Simulation summary

According to r2SCAN, Cd2SnGeP4 (I-4, tetragonal) has an electron band mass of 0.09 mₑ. At the PBEsol level, A15 V3Sn shows a mean density of states in a window of roughly ±0.4 eV centred on EF of 1.378 states/eV per atom. At the HISS level, a SrZnSb2(100) slab (I4/mmm, tetragonal) (10.9 Å film) shows a calculated band gap Eg of 0.00 eV. According to HSE06, Ag incorporated on the Pt sublattice in B20 PtAl (P2_13, cubic) (1 in 16) has a mean density of states in a window of roughly ±0.4 eV centred on EF of 0.087 states/eV per atom. According to AM05, Al incorporated on the In sublattice (site 1 of 2) in CdIn2SeTe3 (P1, triclinic) (1 in 10) has a calculated largest energy gap near the Fermi level of 0.935 eV and a calculated HOMO-LUMO gap of 0.935 eV. According to r2SCAN, a Nb2RhAl3(10-10) slab (P6_3/mmc, hexagonal) (4.5 Å film) has a mean density of states in a window of roughly ±0.2 eV centred on EF of 0.999 states/eV per atom. According to GAM, CsInBr3 (R-3, rhombohedral) has an electron band mass of 0.25 mₑ. At the HSE06 level, an AgZnGaS3(010) slab (Cm, monoclinic) (5.7 Å film) shows a CBM depth below vacuum of 3.62 eV.